Simulation summary

Q: What does r²SCAN + SOC give for LiBrF4 [I-4]?
A: The spin-splitting energy ΔE (VB) is 0.00 meV, the conduction-band spin splitting is 4 meV and the SOC-induced spin-splitting parameter α (conduction band) is 0.06 eV Å.

Q: What does r2SCAN give for alpha-HC(NH2)2SnI3 [Amm2]?
A: The electron band mass is 0.26 m_0.

Task: estimate the HSE06 result for TmTbS4 [Cm] (remark: 4f levels left out).
Answer: calculated direct band gap 3.08 eV

Task: estimate the r2SCAN result for Ca2Ag3Sn4 [Fmmm].
Answer: bare plasma frequency ωpl 4.43 eV, r.m.s. Fermi speed 6.91 ×10⁵ m/s, resistivity–mean free path product (ρλ) 18.0 ×10⁻¹⁶ Ω m², minimum plasma frequency 4.04 eV, Drude plasma energy (maximum over directions) 4.92 eV and resistivity × MFP along the best axis 14.6 ×10⁻¹⁶ Ω m²